Simulation summary

With r2SCAN, we obtain for Sr2MgZnBi4 (100) in I-4m2, no. 119 (11.4 Å film) (remark: doubtful) a work function of 3.89 eV.
With HSE06, we obtain for Sc2ZnGa in P4/mmm, no. 123 a density of states within about 0.4 eV of the Fermi level of 0.460 states/eV per atom.
With LDA, we obtain for a Cd substitutional on Tl in LuTlS2 in R-3m, no. 166 (1 in 7) (remark: doubtful) a net spin moment of the cell of 0.406 μB and a largest spin moment on one atom of 0.116 μB.
Calculations on a sheet of Zr3S5Te with WC yield an ionization potential of 5.98 eV.
With PBEsol, we obtain for In substituting for Ag in MgY3Ag4 in P4/mmm (1 in 16) a density of states within about 0.4 eV of the Fermi level of 0.718 states/eV per atom.
Calculations on Cd substituting for In in Mg2InBi in Pmmn (1 in 8) with PET-MAD-S 1.6 (machine-learned potential) yield a substitution energy of 0.08 eV.
With r2SCAN, we obtain for RbKTeBr4I2 in Cm, no. 8 a calculated band gap of 1.95 eV.
Calculations on Sc2IrNi2Pt in C2/m, no. 12 with SOGGA yield a formation energy of -0.74 eV per atom.
Calculations on a neutral C monovacancy in Sc2CS in R-3m, no. 166 (28-atom cell) with r2SCAN yield a mean outward shift of the defect site's first shell of neighbours of 0.144 Å and a largest shift of a host atom of 0.148 Å.
With r2SCAN, we obtain for YPd2ZnGa2 (11-20) in P-3m1, no. 164 (6.4 Å film) a work function of 4.29 eV.
With LDA, we obtain for a Ge substitutional on P in GaAl3PAs3 in P3m1, no. 156 (1 in 4) (remark: doubtful: it includes the strain energy of another functional's geometry) a substitution energy of 2.06 eV.
Calculations on a Sb substitutional on Zn in Ba2ZnBi2 in C2/c, no. 15 (1 in 6) with r2SCAN yield a lattice constant a of 10.42 Å, a lattice constant b of 14.53 Å, a lattice constant c of 7.283 Å, a mean distance from the doped site to its 4 nearest neighbours of 3.156 Å and a change in volume per atom of 2.498 %.